With LC-ωPBE-D3(BJ)/SMD//B3LYP-D4, we obtain for the aqueous cleavage of the Si-Si bond of Si(GeH3)2(OH)-SiH3 (a cluster model of SiGe) by water (3 further explicit waters, in pure water, direct path with no adduct) (remark: this method missed its lab check) a Gibbs energy barrier at 25 °C (largest rise from the reactants or any minimum reached first) of 119.4 kJ/mol and a log10 of the Eyring rate per bond in s⁻¹ (25 °C, in pure water) of -8.1. Calculations on a vacant O site with H introduced at the defect near the boundary between HfO₂ and (001)-oriented Si (0.3 Å into the amorphous HfO2 from interface 1, the upper (001) face of Si against HfO2) with HSE06 (remark: one site in one model) yield a net spin moment (charge state -1) of 0.00 μB, a length of the H atom's shortest bond, to Si (charge state -1) of 1.497 Å and an intrinsic atomic orbital (IAO) charge of the H atom (charge state -1) of -0.15 e.